WYSbO$_6$ [P2$_1$2$_1$2$_1$, No. 19], (011) face; r2SCAN; specific surface energy 0.46 J/m^2
edgarbaileyite (Hg$_6$Si$_2$O$_7$), (111) face; r2SCAN; specific surface energy 0.29 J/m^2
Sb$_8$Te [P$\bar{3}$m1, No. 164], (10$\bar{1}$2) face; r2SCAN+D4; specific surface energy 0.27 J/m^2
Ti$_4$GeSi$_3$ [P2$_1$/m, No. 11], (100) face; r2SCAN; specific surface energy 1.80 J/m^2
SnGaLi [P6$_3$mc, No. 186], (10$\bar{1}$0) face; r2SCAN (remark: perhaps lowered by a distortion); specific surface energy 0.63 J/m^2
Ni$_2$CoTa [Pmmn, No. 59], (001) face; r2SCAN; specific surface energy 2.48 J/m^2
HfSc [P$\bar{6}$m2, No. 187], (0001) face; r2SCAN; specific surface energy 1.71 J/m^2
Ni4GaGeSi2 [Pm], (10-1) surface, no spin; r2SCAN+rVV10; specific surface energy 2.09 J/m^2